Computed values

Task: estimate the ωB97M-V/SMD//B3LYP-D4 result for HF attack on a SiH2(OH)-Ge(SiH3)3 cluster representing SiGe with Si–Ge bond rupture in aqueous medium (microsolvated by 3 extra waters, 1 mol/L etchant, associative route) (remark: this method missed its lab check; the vibrations don't confirm a saddle).
Answer: ΔE(TS2, Si–Ge cleavage) relative to separated reactants -19.2 kJ/mol

Q: What does r2SCAN+rVV10 give for a Si atom (in SiH; bonded to H, and to 3 Rh of the surface) of reacted SiH3 (split into SiH (on Rh) and 2 × H (on Rh)) on bare Rh(111) surface (surface concentration Γ = 1.01 nm⁻²) (remark: other products may be lower)?
A: The bonded Si–H distance is 1.49 angstrom, the adsorbate–substrate bond distance d(Si–Rh) is 2.28 angstrom and the height z (z = 0 at the top heavy atom of the adsorbate-free surface) is 1.7 angstrom.

Q: What does LAK ΔSCF on r2SCAN geometries give for a Ga atom (neighbours O at 1.86, 1.90 and 1.90 Å; H at 1.54 Å; nearest metal Ga at 3.16 Å; 1.54 Å from the defect) at an O vacancy holding one H (charge -1; as H on metal; the missing O was bonded to 1 In and 2 Ga; nearest metals Ga at 1.5 Å, Zn at 1.6 Å, Zn at 2.3 Å, Ga at 2.5 Å and Ga at 3.0 Å) in amorphous InGaZnO4 (remark: not checked against measurements; a learned potential made the glass; metals trap two of the electrons, and in HSE06 such forms are almost never as stable as charge +1; without the cell's charged background, about 0.2 eV higher per unit of positive charge)?
A: The Ga 2p core-level shift (CLS) from the mean Ga binding energy in the pristine film is 0.16 eV.

Task: estimate the transition-state theory on r2SCAN+rVV10 result for (1-ethyl-1,4-cyclohexadiene)(ethylbenzene)ruthenium adsorbed on a full inhibitor layer of 3-hexyne (bound by hexyne → C6H9* + ½ H2; 2.8 per nm²), less one molecule per cell, on bare (100) face of TiN (at a gas pressure of 10 Pa, in a 1.78 nm² simulation cell) (remark: not checked against measurements; with estimated vibrations).
Answer: log10 of the equilibrium fractional coverage by the intact molecule at 250 °C, ignoring reactions -6.0

Task: estimate the DFT-LDA result for the MoS2-MoS2-WS2 van der Waals stack with stacking sequence AbA-CaC-AbA from the bottom up (anion positions in capital letters, lowest plane first, strained to remove the lattice mismatch) (remark: not checked against measurements).
Answer: VBM energy with the top-side vacuum level set to zero -5.472 eV and conduction band edge with respect to the vacuum level above the slab -4.491 eV

Task: estimate the r2SCAN meta-GGA result for W-doped SnO2 (P42/mnm, 4.17% of Sn sites substituted, 1.1×10²¹ cm⁻³) (periodically doped with neutral impurities, r2SCAN cell parameters from before doping, excluding SOC) (remark: not checked against measurements; the band is ill-defined, so it's taken as rigid; dopant states pin the Fermi level, so the carrier count is an estimate).
Answer: Fermi level position above the CBM 1.115 eV

Q: What does rev-vdW-DF2 give for the band of the Si-O stretch of OH bonded to Mo and Si (mixed with the motion of the slab's own bonds; one mode per cell) at the reacting site before the step O-H* + O-MoCl4* → (O)2MoCl3* + HCl (earlier: MoCl5 binds at O-H and loses Cl as HCl) on amorphous SiO2 with 4.1 OH per nm² (1.5 nm² cell) (remark: one small patch, and a learned potential made the glass)?
A: The average bond length for the stretching mode is 1.678 angstrom.

Task: estimate the rev-vdW-DF2//r2SCAN+rVV10 result for the reaction RuCp2 → C10H9Ru* + H* (by C-H scission; RuCp2 = bis(cyclopentadienyl)ruthenium) on bare Pt(111) (1.07 nm² cell) (remark: r2SCAN+rVV10 missed its lab check on barriers; a higher saddle may lie on the way; its electronic state is in doubt).
Answer: transition-state energy referenced to the reactants at infinite separation -0.90 eV

Task: estimate the HSE06 hybrid DFT result for pararammelsbergite (NiAs2) (crystal structure from r²SCAN, cell edges a, b, c in order of increasing length).
Answer: Sharvin conductance per unit area through the (001) plane 0.117 ×10¹⁵ S/m², Sharvin conductance per unit area through the (100) plane 0.0979 ×10¹⁵ S/m², Sharvin conductance per unit area through the (010) plane 0.101 ×10¹⁵ S/m², Sharvin conductance per unit area through the (110) plane 0.102 ×10¹⁵ S/m², Sharvin conductance per unit area through the (101) plane 0.104 ×10¹⁵ S/m² and Sharvin conductance per unit area through the (011) plane 0.113 ×10¹⁵ S/m²

Task: estimate the r2SCAN meta-GGA result for an H atom (neighbours Ga at 1.67 Å (which has 3 O), Ga at 1.73 Å (3 O); nearest O at 2.60 and 2.62 Å) at an O vacancy holding one H (charge +1; as H on metal; the missing O was bonded to 3 Ga; nearest metals Ga at 1.7 Å, Ga at 2.0 Å, Ga at 2.7 Å, Zn at 3.2 Å and Zn at 3.2 Å) in amorphous Ga-Zn oxide (Ga:Zn = 1:1) (remark: such values missed their lab check, which had only other elements; a learned potential made the glass).
Answer: nuclear quadrupole coupling constant C_Q of ²H 0.055 MHz and EFG tensor asymmetry 0.75

Q: What does LAK on r2SCAN geometries give for InAs:Sn (F-43m, [Sn] = 1.1×10²¹ cm⁻³, 6.25% of the In sublattice) (ordered doping with neutral centers, lattice parameters constrained to undoped r2SCAN+rVV10 values, excluding spin-orbit coupling) (remark: not checked against measurements; the sampled k-points may miss some valleys)?
A: The E_F − E_C (undoped host with the same number of electrons in jellium) is 1.318 eV.

Q: What does ωB97M-V//ωB97X-D3(BJ) give for gaseous Ta(NH2)5 (name: pentaamidotantalum)?
A: The Ta 5d character of the added electron's orbital in the geometry-optimised anion is 81 %, the H 1s character of the added electron's orbital in the geometry-optimised anion is 14 %, the proportion of the added electron's orbital lying outside the occupied shells of the free atoms at the optimized anion geometry is 5 % and the RMS orbital radius of the additional electron in the relaxed negative ion is 1.6 angstrom.